First-principles data

Task: estimate the ωB97M-V with measured sublimation enthalpies result for the reaction Ni(CH2CHCH2)2(g) + 4 chd(g) → Ni(s) + 4 C6H6(g) + 3 C2H4(g) + 3 H2(g) (chd: 1,3-cyclohexadiene) (remark: this method missed its lab check).
Answer: ΔH_rxn(298 K) -1.97 eV

Q: What does ωB97M(2) with measured sublimation enthalpies and rev-vdW-DF2's formation energy of the solid give for the reaction 1/2 [CoCl2]2(g) + 3 SiH3CH3(g) → CoSi2(s) + SiCl2(g) + 9/2 H2(g) + 3 CH3(g) (remark: the same calculation in ωB97M-V missed its lab check)?
A: The ΔH_rxn(298 K) is 4.47 eV.

Task: estimate the CCSD(T) with measured sublimation enthalpies and rev-vdW-DF2's formation energy of the solid result for the reaction MoH2Cp2(g) + 2 SiH4(g) → MoSi2(s) + 10/3 CH3CCH(g) + 10/3 H2(g).
Answer: ΔH_rxn(298 K) 1.59 eV

Task: estimate the ωB97M-V with measured sublimation enthalpies result for the reaction Co(tmeda)Cl2(g) + HCHO(g) → Co(s) + CH3N(CH3)CHCHN(CH3)CH3(g) + CO(g) + H2(g) + 2 HCl(g) (tmeda: tetramethylethylenediamine) (remark: this method missed its lab check).
Answer: ΔH_rxn(298 K) 2.39 eV

Task: estimate the CCSD(T) with measured sublimation enthalpies and rev-vdW-DF2's formation energy of the solid result for the reaction of gaseous W(C6H6)2 with 2 SiH3N(CH3)2(g) to give solid WSi2, 2 CH3NCH2(g), 6 C2H2(g) and 4 H2(g).
Answer: ΔH_rxn(298 K) 11.48 eV

Task: estimate the CCSD(T) with measured sublimation enthalpies and rev-vdW-DF2's formation energy of the solid result for the reaction 2 Ni(acac)2(g) + 7/2 [AlCl3]2(g) + 13/2 H2(g) → Ni2Al3(s) + 4 Al(acac)Cl2(g) + 13 HCl(g) (acac: acetylacetonate).
Answer: ΔH_rxn(298 K) 5.14 eV

Task: estimate the ωB97M-V with measured sublimation enthalpies and rev-vdW-DF2's formation energy of the solid result for the reaction 1/2 [ScBr3]2(g) + 4 SiH4(g) → ScSi(s) + 3 SiH3Br(g) + 7/2 H2(g) (remark: this method missed its lab check).
Answer: ΔH_rxn(298 K) 0.97 eV

Task: estimate the CCSD(T) with measured sublimation enthalpies and rev-vdW-DF2's formation energy of the solid result for the reaction Ti(CH3)2Cp2(g) + 4 SiH2I2(g) → TiSi(s) + SiI4(g) + 6 C2H4(g) + 2 SiI2(g).
Answer: ΔH_rxn(298 K) 3.84 eV